Calculated properties

- amorphous Si34Ge29Al28P9 oxide: r2SCAN (remark: a learned potential made the glass) total dielectric constant (electronic + ionic) 5.06
- (ZnO)0.677(ZrO2)0.265(Ga2O3)0.058 glass: r2SCAN (remark: a learned potential made the glass) total dielectric constant (electronic + ionic) 16.6
- (SnO2)0.58(ZnO)0.42 glass: r2SCAN (remark: a learned potential made the glass) total dielectric constant (electronic + ionic) 15.8
- (Ta2O5)0.68(La2O3)0.32 glass: r2SCAN (remark: a learned potential made the glass) total dielectric constant (electronic + ionic) 18.9